[ab initio molecular dynamics (r2SCAN, at a learned potential's melting point)] Sr2Bi (space group I4/mmm, No. 139), temperature: melting, phases: both: AIMD crystal volume at the calculated melting temperature = 42.07 Å^3/atom